MACE-MPA-0 (machine-learned potential) predicts that Pb$_2$SnHgS$_4$ in P2/m, monoclinic has an E$_{form}$ of -0.3 eV per atom. PBEsol predicts that Ca$_2$Ni$_4$AgAs$_3$ in P-4m2, tetragonal has an E$_{form}$ of -0.6 eV per atom. PET-OMAD-S (machine-learned potential) gives BaZnInGa$_2$ in Imm2, orthorhombic an E$_{form}$ of -0.4 eV per atom. HSE06 gives Na$_2$CeN$_2$ in P-3m1, trigonal (remark: doubtful: it includes the strain energy of another functional's geometry) an E$_{form}$ of -0.7 eV per atom. PET-OMat-S (machine-learned potential) gives Cu$_7$Ge in Fm-3m, cubic an E$_{form}$ of 0.0 eV per atom. PBEsol predicts that tetragonal double perovskite Sr$_2$ZnWO$_6$ has an E$_{form}$ of -2.6 eV per atom. N12 gives CaCuO2 in Cmmm an E$_{form}$ of -1.7 eV per atom. SCAN predicts that Zr8C4S in P-4m2 (remark: doubtful: it includes the strain energy of another functional's geometry) has an E$_{form}$ of -0.9 eV per atom. r2SCAN gives Fe$_4$Co$_3$Ni in I4/mmm, tetragonal (remark: doubtful: it includes the strain energy of another functional's geometry) an E$_{form}$ of -0.1 eV per atom. PBEsol predicts that HfRhGa in Pnma has an E$_{form}$ of -0.8 eV per atom. LDA predicts that CdTa$_2$O$_6$ in C2/m, monoclinic (remark: doubtful: it includes the strain energy of another functional's geometry) has an E$_{form}$ of -2.8 eV per atom. r2SCAN+D3(BJ) gives InGaTeS in Cm (Cm order with 50% unlike pairs) an E$_{form}$ of -0.5 eV per atom. PBEsol gives TiWSi$_4$ in P4/nmm, tetragonal an E$_{form}$ of -0.5 eV per atom. HSE06 predicts that In2Ga2NAs3 in P3m1 (remark: doubtful: it includes the strain energy of another functional's geometry) has an E$_{form}$ of 0.0 eV per atom. SevenNet-0 (machine-learned potential) gives Au$_2$Cu$_7$Sn$_3$ in P3m1, trigonal an E$_{form}$ of 0.0 eV per atom. HSE06 gives HfPt$_3$Si$_4$ in Pm, monoclinic (remark: doubtful: it includes the strain energy of another functional's geometry) an E$_{form}$ of -0.7 eV per atom. r2SCAN+rVV10 gives CdHg$_3$S$_3$Se in R3m, rhombohedral (remark: doubtful: it includes the strain energy of another functional's geometry) an E$_{form}$ of -0.3 eV per atom. r2SCAN predicts that V2InN in P63/mmc (remark: doubtful: it includes the strain energy of another functional's geometry) has an E$_{form}$ of -0.7 eV per atom. HSE06 gives Ta$_2$Nb$_2$Ru$_5$Co in P-1, triclinic (remark: doubtful: it includes the strain energy of another functional's geometry) an E$_{form}$ of -0.4 eV per atom. HSE06 gives Fe3Au5 in P2/m (remark: not the ground state; doubtful: it includes the strain energy of another functional's geometry) an E$_{form}$ of 0.0 eV per atom. PET-OMat-S (machine-learned potential) gives Nb$_4$Pb$_4$BiSb$_3$ in I4mm, tetragonal an E$_{form}$ of 0.2 eV per atom. GAM predicts that PbSiO$_3$ in Pm-3m, cubic has an E$_{form}$ of -1.4 eV per atom. Measurements on PbSiO3 (phase not stated) find a formation enthalpy of -1145.7 kJ/mol (298 K). r2SCAN+D3(BJ) predicts that C12H4I4O2S4 in P-1 has an E$_{form}$ of 0.0 eV per atom. LAK predicts that SrBaSb in I4/mmm, tetragonal (remark: doubtful: it includes the strain energy of another functional's geometry) has an E$_{form}$ of -0.9 eV per atom. MACE-MPA-0+D3(BJ) (machine-learned potential) predicts that MgIn$_2$Se$_4$ in I-4, tetragonal has an E$_{form}$ of -0.7 eV per atom. r2SCAN predicts that PbGe$_3$Te$_4$ in R-3m, rhombohedral has an E$_{form}$ of -0.1 eV per atom. MACE-MPA-0 (machine-learned potential) gives Ru3Ni5 in Cmmm an E$_{form}$ of 0.2 eV per atom. HSE06 gives YHfPt$_2$ in P4/mmm, tetragonal (remark: doubtful: it includes the strain energy of another functional's geometry) an E$_{form}$ of -1.3 eV per atom. vdW-DF2 gives La2Ni2Au3 in C2/m (remark: doubtful: it includes the strain energy of another functional's geometry) an E$_{form}$ of -0.5 eV per atom. r2SCAN gives AlHf$_2$NbO$_8$ in I-4m2, tetragonal an E$_{form}$ of -3.3 eV per atom. PBEsol gives Co$_6$Pt$_2$SiGe$_3$ in P3m1, trigonal an E$_{form}$ of -0.3 eV per atom. PET-OMat-S (machine-learned potential) gives a freestanding sheet of NbSnTe$_4$ an E$_{form}$ of -0.2 eV per atom.